Simulation summary

With ωB97M-V//r2SCAN+rVV10, we obtain for the reaction O-BCl2* + H2O → O-BCl(OH)* + HCl (co-reactant's ligand exchange; following O-H* + BCl3 → O-BCl2* + HCl; the grafted B is bonded to one O of the surface) on α-cristobalite SiO2(101) with 4.9 single silanols per nm² (1.63 nm² cell) (remark: r2SCAN+rVV10 missed its lab check on barriers) an activation energy with respect to the adsorbed reactant of 0.57 eV, an apparent activation energy (TS relative to the separated reactants) of -0.34 eV, an energy barrier of the reverse surface reaction, from adsorbed products of 0.51 eV and an energetic span δE, max(E_j − E_i) with state j after state i, desorption included of 0.57 eV.

Calculations on the reaction Si2H5* + H* → SiH2* + SiH4(g) (elimination from an adsorbed fragment; the group's SiH3 leaves with the other site's H) at two neighbouring atoms of a step's edge (Si-Si2H5 and Si-H) on Si(001)-(2×1):H surface with SB steps of the nonrebonded type, bare only at the reaction site (4.73 nm² simulation cell) with r2SCAN+rVV10 (remark: not checked against measurements) yield an activation energy E_a of 2.69 eV and an energy barrier of the reverse surface reaction, from adsorbed products of 0.24 eV.